First-principles data

| Crystal | Space group | Case | measured | Functional | Remark | Result |
|---|---|---|---|---|---|---|
| strontium lanthanum iron oxide (SrLa₃Fe₄O₁₂) | P2₁/m, no. 11 | - | - | r2SCAN+U | the magnetic order is undecided | largest atomic moment 3.91 μB; magnetisation 0.00 T; size of the spin polarisation at Fermi level 0.0 %; lead of parallel spins over the best other order -96 meV per magnetic atom |
| PdGa2S4 | Imma | - | - | HSE | - | theoretical band gap 0.56 eV |
| ZrOS | R-3m | - | ZrOS (cubic, P213): density 4.87 g/cm³ | r2SCAN+D4 | - | density 4.54 g/cm³; energy above competing phases 78 meV/atom |
| PbNb5Se8 | C2/m | - | - | r²SCAN | - | energy of formation -0.90 eV per atom |
| lanthanum nickel silicide (LaNi₄Si) | Cmmm, no. 65 | double counting: fixed, kelvin: 600 | - | PBEsol+DMFT at 600 K with a fixed double counting, paramagnetic | - | paramagnet's gap by DMFT 0.0 eV; mass enhancement by DMFT 1.3; electronic heat capacity coefficient γ by DMFT, per formula unit 11.8 mJ/(mol K²); paramagnet's largest lasting local moment along one axis by DMFT 0.1 μB; largest instantaneous local moment along one axis by DMFT 1.01 μB |
| barium copper thorium sulfide (BaCuTh₂S₅) | I4/mcm, no. 140 | - | - | r²SCAN | - | volume 23.0 Å³ per atom |
| iron technetium oxide (Fe₃TcO₆) | P1, no. 1 | - | - | r2SCAN+U | - | energy of formation -1.67 eV per atom |
| BaGdCuO₂(BO₃) | P4bm, no. 100 | - | - | r²SCAN | - | density 6.70 g/cm³; energy above competing phases -6 meV/atom; cohesive energy 6.09 eV/atom |